## regular Si–O bond in the interfacial region of SiO₂ on 4H-SiC(112̄0), 0.2 Å into the 4H-SiC from interface 1, total charge 0, reaction: Si-O + H2O → Si-OH + H-O
HSE06 + transition-state theory with a kT/h prefactor results
remark: one path at one site in one model; may include a change elsewhere in the stack; not checked against measurements
log10 of the zero-point-corrected forward rate per second (at 125 °C): -29.6
log10 of the zero-point-corrected forward rate per second (at 400 °C): -12.0

## single Co adatom on Mo(110) with 0.25 ML Ag substituted into the top layer
r2SCAN+rVV10 results
remark: functionals disagree on its spin; the added element's arrangement is assumed
distance to the nearest Mo atom (at its lowest site): 2.40 Å
height above the clean surface's outermost atom (at its lowest site): 1.28 Å
Bader charge (at its lowest site): -0.23 e
magnitude of its Hirshfeld spin moment (at its lowest site): 1.91 μB

## polar o-phase (Pca21) Hf₀.₅Zr₀.₅O₂ (100) film with 6 layers of metal ions and vacuum on both sides, polar axis c, Hf and Zr in alternate planes, 1×2 cell, bare, doped with 2 Dy for Hf and 1 O vacancy per 51 Å² cell, dopants in the second cation layer at the face with the lower vacuum level before doping
PBEsol on r2SCAN+rVV10 geometries results
remark: the same calculation in r2SCAN+rVV10 missed its lab check; the doped film is only metastable; the doped film is only metastable with the dopants in the middle; includes a rearrangement of a face with the dopants in the middle
segregation energy from the film's middle (negative if favorable): -0.064 eV per Dy

## nonpolar orthorhombic Pbcn polymorph of Hf₀.₅Zr₀.₅O₂ at cation fractions of 3.12% Ge and 3.12% Ce, stress-free, one quasi-random Hf15Zr15GeCeO64 cell
GGA-PBEsol results
remark: not checked against measurements
shortest edge of the pseudocubic cell: 4.954 Å
middle edge of the pseudocubic cell: 5.189 Å
longest edge of the pseudocubic cell: 5.668 Å